Calculated properties

* 4H-silicon carbide, C_Si–Vac_Si pair, hk configuration on Si sites, total magnetic moment 2 μ_B for q = -2 and 1 μ_B for q = -3: DFT-HSE06 (remark: the spin is unsure) transition level above valence band (-2/-3) 2.76 eV, transition level below conduction band (-2/-3) 0.38 eV
* cubic diamond (carbon), Si_C–Vac_C pair, total magnetic moment 1 μB for q = +1 and 2 μB for q = 0: DD-r²SCAN transition level above valence band (+1/0) 0.14 eV, transition level below conduction band (+1/0) 5.44 eV
* Ta_W in free-standing monolayer 2H-WS₂ under 2% biaxial compressive strain: r²SCAN+rVV10 (remark: depends on the cell's size; such values missed their lab check) transition level above valence band (0/-1) 0.51 eV, transition level below conduction band (0/-1) 1.59 eV, transition level relative to the vacuum level (0/-1) -5.35 eV
* sinoite (disilicon dinitride oxide), point defect Fe_Si, total magnetic moment 5 μB for q = -1 and 4 μB for q = -2: DD-r²SCAN transition level above valence band (-1/-2) 5.64 eV, transition level below conduction band (-1/-2) 2.41 eV
* zircon-type hafnium silicate, point defect Pt_Hf: r²SCAN with HSE06 band edges (remark: spin-orbit coupling matters here, and is left out; less sure for a partly filled d or f shell; the host's gap may be too narrow) transition level above valence band (0/-1) 2.89 eV, transition level below conduction band (0/-1) 4.36 eV, transition level above valence band (-1/-2) 4.03 eV, transition level below conduction band (-1/-2) 3.22 eV
* lead interstitial in hydrogenated silicon nitride glass (SiN:H), 20 at.% hydrogen, energetically preferred site of each cell, arithmetic mean over cells: r²SCAN+rVV10 on r²SCAN geometries (remark: not checked against measurements; the glass is a bond-switching model; the guest binds to a flaw of the glass in some cells) transition level above valence band (+2/0) 1.66 eV
* hafnium oxide (No. 137), point defect Ni_Hf: G0W0 from r²SCAN + r²SCAN relaxation energies (remark: less sure for a partly filled d or f shell; the host's gap may be too narrow; a doubtful quasiparticle; not converged with the cell's size; not checked against measurements) transition level above valence band (+5/+4) 1.27 eV
* ordered Hf₀.₅Zr₀.₅O₂ (No. 7), La_Zr–Sc_Hf pair, alloy with ordered site occupancies, energetically preferred defect structure taken separately for each charge: DFT-r2SCAN (remark: the pair may not be bound; its two charges lie on unlike sites or axes; not checked against measurements) transition level above valence band (0/-2) 0.47 eV, pressure coefficient of the transition level's height above the valence band (0/-2) 5 meV/GPa, pressure coefficient of the transition level's depth below the conduction band (0/-2) 8 meV/GPa
* Ga3AlP4 (P-43m), interstitial B, an ordered alloy: DD-RSH-CAM (remark: a lower state may be missing; a charge may not be stable; this method missed its lab check) transition level above valence band (+1/0) 1.65 eV, transition level below conduction band (+1/0) 0.73 eV, transition level above valence band (0/-1) 1.66 eV, transition level below conduction band (0/-1) 0.72 eV
* cubic scandium oxide, N_O–Vac_O pair, ground-state structure at each charge state q: DFT-HSE06 (remark: not checked against measurements) transition level above valence band (0/-1) 4.56 eV, pressure coefficient of the transition level's height above the valence band (0/-1) 3 meV/GPa, pressure coefficient of the transition level's depth below the conduction band (0/-1) 5 meV/GPa
* adsorbed Ni atom on suspended monolayer GeSe with the puckered, black-phosphorus-like structure: DFT-HSE06 (remark: depends on the cell's size; an unsure charge correction; such values missed their lab check) transition level above valence band (+2/+1) -0.42 eV, transition level below conduction band (+2/+1) 2.33 eV, transition level relative to the vacuum level (+2/+1) -5.54 eV
* Pb substitutional at the Ga site of freestanding single-layer GaSe: r²SCAN+rVV10 + spin-orbit coupling (remark: such values missed their lab check) transition level above valence band (+1/0) 1.18 eV, transition level below conduction band (+1/0) 1.39 eV, transition level relative to the vacuum level (+1/0) -4.88 eV, transition level above valence band (0/-1) 1.85 eV, transition level below conduction band (0/-1) 0.72 eV, transition level relative to the vacuum level (0/-1) -4.21 eV
* gallium phosphide, Cd_Ga–Cd_Ga pair, ground-state structure at each charge state q: DFT-HSE06 (remark: the pair may not be bound; not checked against measurements) transition level above valence band (-1/-2) 0.60 eV, pressure coefficient of the transition level's height above the valence band (-1/-2) 5 meV/GPa, pressure coefficient of the transition level's depth below the conduction band (-1/-2) -25 meV/GPa
* ordered Mg₀.₅Zn₀.₅O (No. 26), point defect Arᵢ, ordered phase of the alloy: DFT-HSE06 (remark: the carriers may be the host's own; a lower state may be missing; the guest may have taken a host atom's site; the host's gap may be too narrow; this method missed its lab check) transition level above valence band (+2/0) 1.36 eV, transition level below conduction band (+2/0) 2.51 eV
* c-boron phosphide, point defect Au_B: r²SCAN with HSE06 band edges (remark: spin-orbit coupling matters here, and is left out; less sure for a partly filled d or f shell) transition level above valence band (+1/0) 0.69 eV, transition level below conduction band (+1/0) 1.27 eV, transition level above valence band (0/-1) 1.29 eV, transition level below conduction band (0/-1) 0.67 eV
* cubic boron arsenide (No. 216), point defect Mnᵢ: DFT-HSE06 (remark: a lower state may be missing; less sure for a partly filled d or f shell; this method missed its lab check) transition level above valence band (+1/0) 1.03 eV, transition level below conduction band (+1/0) 0.80 eV
* silicon, As_Si–As_Si pair, total magnetic moment 1 μB for q = +1 and 0 μB for q = 0: DFT-r2SCAN (remark: it has rearranged away from the named sites; the pair isn't bound at some charges; this method missed its lab check) transition level above valence band (+1/0) 0.65 eV, transition level below conduction band (+1/0) 0.12 eV
* ordered In₀.₂₅Al₀.₇₅P (No. 215), point defect Cr_In, ordered phase of the alloy: DFT-HSE06 (remark: less sure for a partly filled d or f shell; a charge may not be stable; the host's gap may be too narrow; this method missed its lab check) transition level above valence band (-1/-2) 2.29 eV, transition level below conduction band (-1/-2) 0.11 eV
* ZrSiO4 (I41/amd), F on O's site next to Y on Zr's site, in its lowest form at each charge: DFT-HSE06 (remark: not checked against measurements) transition level above valence band (+1/0) 0.02 eV, pressure coefficient of the transition level's height above the valence band (+1/0) -7 meV/GPa, pressure coefficient of the transition level's depth below the conduction band (+1/0) 34 meV/GPa
* beta-Si3N4 (P63/m), O on N's site next to a vacancy of N, on the N site with 3 Si neighbours at a mean 1.73 Å and the N site with 3 Si neighbours at a mean 1.74 Å, net spin 0 μB at charge 0 and 1 μB at charge -1, in a metastable form at charge 0: DFT-r2SCAN (remark: this method missed its lab check) transition level above valence band (0/-1) 2.60 eV, transition level below conduction band (0/-1) 2.39 eV
* luzonite-type Ga₀.₇₅Al₀.₂₅As, point defect Niᵢ, ordered phase of the alloy: r²SCAN with HSE06 band edges (remark: a lower state may be missing; less sure for a partly filled d or f shell) transition level above valence band (+1/0) 0.37 eV, transition level below conduction band (+1/0) 1.30 eV
* amorphous La₂O₃ with one added Ga atom, energetically preferred site of each cell, arithmetic mean over cells: r²SCAN+rVV10 on r²SCAN geometries (remark: not checked against measurements; a learned potential made the glass; charge or spin leaves the guest in some cells; a charge between them is left out, as it didn't stay on the guest) transition level above valence band (+3/+1) 2.58 eV
* rhombohedral barium titanate (No. 160), point defect Pd_Ti: G0W0 from r²SCAN + r²SCAN relaxation energies (remark: less sure for a partly filled d or f shell; a charge may not be stable; the host's gap is unsure; not converged with the cell's size; not checked against measurements) transition level above valence band (0/-1) 2.03 eV
* gallium nitride, point defect Feᵢ, total magnetic moment 4 μB for q = +2 and 3 μB for q = +1: HISS (remark: this method missed its lab check) transition level above valence band (+2/+1) 2.14 eV, transition level below conduction band (+2/+1) 1.92 eV